amorphous SiO2 with 4.1 OH per nm², MoF6 adsorbed on a full inhibitor layer of trimethoxy(propyl)silane (bound by Si(nPr)(OMe)3 + H* → SiC5H13O2* + CH4O; 2.8 per nm²), 1.45 nm² cell; r²SCAN+rVV10 (remark: one patch of a glass that a learned potential made; the slab has a lower form); shortest distance from the molecule's F to an inhibitor's H 2.46 Å; height of the precursor's Mo above the undisturbed layer's top heavy atom 1.2 Å; net Bader charge of the adsorbed molecule -0.07 e
clean TiN(100), MoF6 adsorbed on a full inhibitor layer of butanethiol (bound by BuSH → C4H9S* + ½ H2; 5.6 per nm²), surface cell area 1.78 nm²; r²SCAN+rVV10 (remark: its electronic state is in doubt; the adsorbed precursor is ionized, so this holds only at about one per cell; the reference layer relaxed to a lower form); shortest distance from the molecule's F to an inhibitor's H 2.33 Å; height of the precursor's Mo above the undisturbed layer's top heavy atom 2.8 Å; net Bader charge of the adsorbed molecule -0.53 e